Computed values

yttrium silver oxide YAgO2 (P63/mmc), Sr substituting for Y (SrY) by the study of a defect (r²SCAN, against HSE06's band edges) -> ΔH_f of the defect at E_F = E_VBM + E_g/2 in its most favorable growth limit 0.07 eV
Th2(CN2)N2(10-11) slab (P-3m1) by DFT (r2SCAN) (remark: on (10−11), next to N and Th) -> kinetic barrier to dissociative adsorption of H2 gas with the r2SCAN meta-GGA 0.36 eV, r2SCAN H2* dissociation barrier 0.46 eV, H2 dissociation TS energy (r2SCAN) 0.36 eV, E_FS(H2 dissociation, adjacent fragments, r²SCAN) 0.03 eV
Os-Ir compound Os3Ir (P63/mmc) by DFT (r2SCAN) -> average volume per atom 14.1 Å³/atom
strontium ruthenium silicide SrRuSi2 (Cmcm) by DFT (r2SCAN) -> average volume per atom 19.6 Å³/atom
Na7Li (P4/nmm), (108) surface by DFT (r2SCAN) (remark: perhaps lowered by a distortion) -> surface energy γ 0.25 J/m²
Ni2V4MoO15 (P-1) by r²SCAN+U+rVV10 -> shear modulus μ 50 GPa, modulus of elasticity 124 GPa
CdIn3GeN5 (P21) by DFT (r2SCAN) -> shear modulus μ 62 GPa, modulus of elasticity 163 GPa
trirutile-type nickel tantalate by HSE06, on the structure from r²SCAN+U, of the electrons alone, at long wavelengths -> index of refraction 2.192, optical anisotropy Δn 0.101
magnesium palladium tungsten oxide MgPdWO6 (P312) by DFT (r2SCAN) -> average volume per atom 11.1 Å³/atom
TiGe3Si8N16 (Pm) by hybrid DFT (HSE06) -> ΔH_f -0.91 eV per atom
copper sulfide Cu4S3 (P63/m) by DFT (PBEsol) -> D_calc 4.47 g/cm^3, formation energy with respect to competing phases 45 meV atom⁻¹, density of states at the Fermi energy 0.82 per eV per atom
LiSrYMg3N4 (C2/m) by DFT (r2SCAN) -> net spin moment 0.00 μB/atom
InGeAsO6 (P42nm) by DD-r²SCANH with spin-orbit coupling -> calculated band gap 3.41 eV
lithium manganese oxide Li2Mn2O7 (C2/c) by r²SCAN+rVV10 (remark: the magnetic order is undecided) -> largest local moment 0.74 μB, magnetisation μ_0M 0.17 T, energy of the lowest non-ferromagnetic order relative to the ferromagnetic state 3 meV per magnetic atom
CsTe4 (P21/c) by r²SCAN+rVV10 -> shear modulus μ 7 GPa, modulus of elasticity 19 GPa
Sr2MgCdAs2Se (P63mc), neutral Se vacancy, Se-rich by DFT (r2SCAN) -> ΔE_f 5.13 eV
Y-Hf-Pd compound YHfPd6 (R-3m) by DFT (r2SCAN) -> shear modulus μ 77 GPa, modulus of elasticity 201 GPa
Na2Ca3H2(PO4)2 (P21/c) by DFT (r2SCAN) -> D_calc 2.46 g/cm^3, formation energy with respect to competing phases 65 meV atom⁻¹, cohesion energy 4.93 eV per atom
bismuth nickel oxide BiNi2O6 (P-31m) by r²SCANh -> average volume per atom 10.4 Å³/atom
V5O12 (P-1) by r²SCAN+U -> shear modulus μ 25 GPa, modulus of elasticity 63 GPa
potassium aluminum telluride KAlTe2 (I4/mcm) by DFT (r2SCAN) -> shear modulus μ 13.9 GPa, modulus of elasticity 34.2 GPa
lead tantalum sulfide Pb3Ta2S4 (R-3m) by vdW-DF3-opt2 -> D_calc 9.05 g/cm^3, formation energy with respect to competing phases 12 meV atom⁻¹, density of states at the Fermi energy 0.33 per eV per atom
ZrNb3SiS4 (I4/mcm), non-spin-polarized by DFT (r2SCAN) -> ΔH_f -1.11 eV per atom
ScIn2Te4 (Cmmm), interstitial H by DFT (r2SCAN) -> H binding energy (one added atom) -0.43 eV, V(host + one H atom) − V(host) 9.3 Å3, net cell magnetic moment change ΔM for one added H atom 0.00 μB